Simulation summary

Experimentally, CdCu2GeS4 (wurtz-stannite, Pmn21) has a band gap of 2.0 eV (300 K, average or recommended value). We ran DD-RSH-CAM on kesterite CdCu<sub>2</sub>GeS<sub>4</sub> and found that its calculated VBM–CBM gap is 2.0 eV.
We ran GGA-PBEsol on tetragonal Ga<sub>2</sub>AlPAs<sub>2</sub> (space group I-4m2, tetragonal) (+3% axial strain in the [100] direction) (remark: without LO-TO splitting) and found that its highest phonon wavenumber at q = 0 (without LO–TO splitting) is 377 cm⁻¹.
When tetragonal Al<sub>2</sub>AgLiS<sub>4</sub> (space group I-4, tetragonal) (in the LiAgAl<sub>2</sub>Se<sub>4</sub> lattice) is calculated with HSE (remark: without LO-TO splitting), the highest phonon wavenumber at q = 0 (without LO–TO splitting) is 383 cm⁻¹.
We ran r²SCAN on tetragonal Pd<sub>4</sub>Se (space group P-42<sub>1</sub>c, tetragonal) (+3.6% axial strain in the [001] direction) and found that its V/N is 16 Å^3/atom.